Calculated properties

| Formula | Space group | Theory | Result |
|---|---|---|---|
| AgAuSe2 | C2/m | DFT-r2SCAN | unscreened plasma energy of free electrons 1.71 eV; least unscreened plasma energy over polarisations 0.96 eV; lowest plasmon 8.76 eV; interband onset 0.72 eV; sunlight absorbed by an opaque piece 56 %; daylight through a 10 nm film 35 % |
| Sr2CaPd3Sb4 | P-4m2 | r2SCAN+rVV10 | unscreened plasma energy of free electrons 3.04 eV; least unscreened plasma energy over polarisations 1.67 eV; lowest plasmon 12.88 eV; sunlight absorbed by an opaque piece 51 %; daylight through a 10 nm film 49 %; width of hyperbolic range 0.00 eV |
| tetragonal Hf2GaAs3 | P-4m2 | DFT-r2SCAN | unscreened plasma energy of free electrons 4.31 eV; least unscreened plasma energy over polarisations 2.41 eV; lowest plasmon 19.06 eV; sunlight absorbed by an opaque piece 49 %; daylight through a 10 nm film 34 %; width of hyperbolic range 0.00 eV |
| monoclinic Sr2Ni5B4 | C2/m | DFT-r2SCAN | unscreened plasma energy of free electrons 2.80 eV; least unscreened plasma energy over polarisations 1.77 eV; lowest plasmon 12.77 eV; plasmonic quality −ε1/ε2 at 633 nm 0.22; sunlight absorbed by an opaque piece 46 %; daylight through a 10 nm film 33 % |
| PuAs | Fm-3m | r2SCAN+rVV10 | unscreened plasma energy of free electrons 1.70 eV; lowest plasmon 12.22 eV; sunlight absorbed by an opaque piece 62 %; daylight through a 10 nm film 40 %; mean interband ε2 from 800 to 2500 nm 16 |
| Co2NiRh | I4/mmm | DFT-r2SCAN | unscreened plasma energy of free electrons 6.28 eV; least unscreened plasma energy over polarisations 6.03 eV; plasmonic quality −ε1/ε2 at 633 nm 0.43; sunlight absorbed by an opaque piece 29 %; daylight through a 10 nm film 17 %; width of hyperbolic range 0.00 eV |
| rhombohedral ZrTaC2 | R-3m | DFT-r2SCAN | unscreened plasma energy of free electrons 6.23 eV; least unscreened plasma energy over polarisations 6.08 eV; lowest plasmon 17.62 eV; sunlight absorbed by an opaque piece 45 %; daylight through a 10 nm film 57 %; width of hyperbolic range 0.00 eV |
| Zr2CrCoIr2Al2 | P-4m2 | DFT-r2SCAN | unscreened plasma energy of free electrons 1.84 eV; least unscreened plasma energy over polarisations 1.00 eV; lowest plasmon 18.07 eV; sunlight absorbed by an opaque piece 52 %; daylight through a 10 nm film 24 %; width of hyperbolic range 0.10 eV |
| Ti2CuSn | P4/mmm | DFT-r2SCAN | unscreened plasma energy of free electrons 3.27 eV; least unscreened plasma energy over polarisations 1.79 eV; lowest plasmon 15.52 eV; sunlight absorbed by an opaque piece 47 %; daylight through a 10 nm film 26 %; width of hyperbolic range 0.00 eV |
| UOs2Si2 | I4/mmm | DFT-r2SCAN | unscreened plasma energy of free electrons 2.99 eV; lowest plasmon 18.65 eV; sunlight absorbed by an opaque piece 49 %; daylight through a 10 nm film 29 %; mean interband ε2 from 800 to 2500 nm 29 |
| tetragonal ScBi2 | I4/mmm | r2SCAN+rVV10 | unscreened plasma energy of free electrons 4.37 eV; least unscreened plasma energy over polarisations 3.72 eV; lowest plasmon 15.49 eV; plasmonic quality −ε1/ε2 at 633 nm 0.26; sunlight absorbed by an opaque piece 38 %; daylight through a 10 nm film 22 % |
| ScCu2Au | I4/mmm | DFT-r2SCAN | unscreened plasma energy of free electrons 5.25 eV; least unscreened plasma energy over polarisations 4.03 eV; lowest plasmon 12.77 eV; plasmonic quality −ε1/ε2 at 633 nm 0.07; sunlight absorbed by an opaque piece 44 %; daylight through a 10 nm film 35 % |
| Cu5Zn7 | C2/m | DFT-r2SCAN | unscreened plasma energy of free electrons 8.11 eV; least unscreened plasma energy over polarisations 7.93 eV; lowest plasmon 12.47 eV; plasmonic quality −ε1/ε2 at 633 nm 1.5; sunlight absorbed by an opaque piece 20 %; daylight through a 10 nm film 33 % |
| BaSrCa2Zn | P4/mmm | DFT-r2SCAN | unscreened plasma energy of free electrons 2.51 eV; least unscreened plasma energy over polarisations 2.43 eV; lowest plasmon 3.93 eV; width of clear window above plasmon 0.00 eV; plasmonic quality −ε1/ε2 at 633 nm 0.77; sunlight absorbed by an opaque piece 39 % |
| Pd3GeSe | Pmc21 | DFT-r2SCAN | unscreened plasma energy of free electrons 2.68 eV; least unscreened plasma energy over polarisations 2.13 eV; lowest plasmon 13.86 eV; plasmonic quality −ε1/ε2 at 633 nm 0.04; sunlight absorbed by an opaque piece 43 %; daylight through a 10 nm film 27 % |
| monoclinic NbWMo | C2/m | DFT-r2SCAN | unscreened plasma energy of free electrons 7.27 eV; least unscreened plasma energy over polarisations 7.16 eV; lowest plasmon 10.72 eV; plasmonic quality −ε1/ε2 at 633 nm 0.10; sunlight absorbed by an opaque piece 34 %; daylight through a 10 nm film 17 % |
| Sr3Ir2O7 | I4/mmm | DFT-r2SCAN | unscreened plasma energy of free electrons 2.82 eV; least unscreened plasma energy over polarisations 0.19 eV; lowest plasmon 1.48 eV; width of clear window above plasmon 0.79 eV; sunlight absorbed by an opaque piece 70 %; daylight through a 10 nm film 87 % |
| orthorhombic LaGaN | Cmcm | DFT-r2SCAN | unscreened plasma energy of free electrons 4.15 eV; least unscreened plasma energy over polarisations 1.76 eV; lowest plasmon 11.59 eV; sunlight absorbed by an opaque piece 52 %; daylight through a 10 nm film 50 %; width of hyperbolic range 1.17 eV |
| hexagonal Mg6IrGa2 | P-62m | DFT-r2SCAN | unscreened plasma energy of free electrons 5.00 eV; least unscreened plasma energy over polarisations 4.71 eV; lowest plasmon 12.41 eV; plasmonic quality −ε1/ε2 at 633 nm 0.46; sunlight absorbed by an opaque piece 29 %; daylight through a 10 nm film 19 % |
| hexagonal diyttrium carbide | P6_3/mmc | DFT-r2SCAN | unscreened plasma energy of free electrons 2.29 eV; least unscreened plasma energy over polarisations 1.96 eV; lowest plasmon 11.21 eV; sunlight absorbed by an opaque piece 63 %; daylight through a 10 nm film 42 %; width of hyperbolic range 0.00 eV |
| orthorhombic YRu2Al10 | Cmcm | DFT-r2SCAN | unscreened plasma energy of free electrons 2.21 eV; least unscreened plasma energy over polarisations 2.04 eV; lowest plasmon 17.14 eV; sunlight absorbed by an opaque piece 43 %; daylight through a 10 nm film 14 %; width of hyperbolic range 0.00 eV |
| monoclinic La4GaTe2Se | P2/m | r2SCAN+rVV10 | unscreened plasma energy of free electrons 2.83 eV; least unscreened plasma energy over polarisations 2.66 eV; lowest plasmon 10.95 eV; sunlight absorbed by an opaque piece 61 %; daylight through a 10 nm film 55 %; width of hyperbolic range 0.00 eV |
| tetragonal Ca2Ni4AlP3 | P-4m2 | DFT-r2SCAN | unscreened plasma energy of free electrons 4.45 eV; least unscreened plasma energy over polarisations 4.24 eV; lowest plasmon 17.32 eV; plasmonic quality −ε1/ε2 at 633 nm 0.20; sunlight absorbed by an opaque piece 44 %; daylight through a 10 nm film 42 % |
| orthorhombic PdAu2Ga6 | Immm | DFT-r2SCAN | unscreened plasma energy of free electrons 7.51 eV; least unscreened plasma energy over polarisations 7.42 eV; lowest plasmon 14.65 eV; plasmonic quality −ε1/ε2 at 633 nm 0.55; sunlight absorbed by an opaque piece 26 %; daylight through a 10 nm film 24 % |